MnBr2·2H2O (Immm); r2SCAN+rVV10; total magnetic moment per atom 0.0 μ_B/atom
KB4F13 (P1); DFT (r2SCAN); total magnetic moment per atom 0.0 μ_B/atom
ε-tetramanganese nitride; DFT (r2SCAN); total magnetic moment per atom 1.2 μ_B/atom; vs observed: saturation moment per atom = 0.2 μB
MnSe2O5 (C2/c); r2SCAN+U; total magnetic moment per atom 0.0 μ_B/atom
MnSeO3 (manganese(II) selenite) (C2/m); r2SCAN+U; total magnetic moment per atom 0.0 μ_B/atom
sodium gallium phosphide Na3GaP2 (I-42d); DFT (r2SCAN); total magnetic moment per atom 0.0 μ_B/atom
lithium manganese oxide Li2MnO2 (I4/mmm); DFT (r2SCAN); total magnetic moment per atom 0.0 μ_B/atom
sodium lanthanum zirconium oxide NaLaZr2O6 (R3); r2SCAN+rVV10; total magnetic moment per atom 0.0 μ_B/atom
La2IrSi2 (Cc); DFT-PBE; total magnetic moment per atom 0.0 μ_B/atom
barium copper zinc arsenide BaCuZnAs2 (P4/nmm); DFT (r2SCAN); total magnetic moment per atom 0.0 μ_B/atom
terbium iron hydride TbFeH3 (Pm-3m); DFT-PBE (remark: 4f moments left out); total magnetic moment per atom 0.0 μ_B/atom
GeS2 (germanium disulphide) (Pna2_1); DFT (r2SCAN); total magnetic moment per atom 0.0 μ_B/atom
zirconium copper antimonide Zr5CuSb3 (P6_3/mcm); r2SCAN+rVV10; total magnetic moment per atom 0.0 μ_B/atom
Li2MgTl (F-43m); DFT (r2SCAN); total magnetic moment per atom 0.0 μ_B/atom
sodium silver oxide NaAgO (I4/mmm); DFT (r2SCAN); total magnetic moment per atom 0.0 μ_B/atom
barium gold indium oxide Ba2AuInO6 (Fm-3m); r2SCAN+rVV10; total magnetic moment per atom 0.0 μ_B/atom
RbCdBr3 (rubidium cadmium tribromide) (P6_3/mmc); r2SCAN+rVV10; total magnetic moment per atom 0.0 μ_B/atom
MnO(SO4)·H2O (C2); DFT (r2SCAN); total magnetic moment per atom 0.0 μ_B/atom
Ta6Nb4Os2Au3 (Cmmm); DFT (r2SCAN); total magnetic moment per atom 0.0 μ_B/atom
lithium tantalum nitride Li2Ta2N3 (P6_3/mmc); DFT (r2SCAN); total magnetic moment per atom 0.1 μ_B/atom
YSiF (Cmcm); DFT (r2SCAN); total magnetic moment per atom 0.0 μ_B/atom
chromium tin oxide Cr3SnO6 (R-3); r2SCAN+U; total magnetic moment per atom 0.0 μ_B/atom
CdSeSO7 (P-1); DFT (r2SCAN); total magnetic moment per atom 0.0 μ_B/atom
SnZn2SeS3 (Cm); hybrid DFT (HSE06); total magnetic moment per atom 0.0 μ_B/atom
lanthanum iridium iodide LaIrI (P6_3/mmc); r2SCAN+rVV10; total magnetic moment per atom 0.0 μ_B/atom
lanthanum indium germanide La3In4Ge (I4/mcm); DFT-PBE; total magnetic moment per atom 0.0 μ_B/atom
Ce2SbN2 (I4/mmm); DFT (r2SCAN); total magnetic moment per atom 0.0 μ_B/atom
Mn2K3As2F13 (C2/m); r2SCAN+U; total magnetic moment per atom 0.0 μ_B/atom
double perovskite MnCoY2O6; r2SCAN+U+rVV10; total magnetic moment per atom 0.6 μ_B/atom
TlInSi2Se6 (Fdd2); r2SCAN+rVV10; total magnetic moment per atom 0.0 μ_B/atom
Li2HfCl4F2 (I4/mmm); r2SCAN+rVV10; total magnetic moment per atom 0.0 μ_B/atom
rubidium chromium vanadium chloride Rb2CrVCl6 (I4/m); r2SCAN+U+rVV10; total magnetic moment per atom 0.0 μ_B/atom